Calculated properties

- monoclinic PtHf3S4Te4 (space group P2/m), neutral vacancy on the Te sublattice (V_Te) (site 2 of 2), cell size N_atoms = 24: OFR2 density of states within about 0.4 eV of the Fermi level 0.373 states/eV per atom